{"formula": "amorphous InGaZnO4", "case": "O atom (bonded to 1 In, 1 Ga and 2 Zn at 1.92 to 2.18 Å), defect-free, quenched sample 4", "xc": "r2SCAN with semicore states", "remark": "such values missed their lab check; a learned potential made the glass; the sign means little, as η is near 1", "quadrupole coupling C_Q of ¹⁷O [MHz]": 1.52}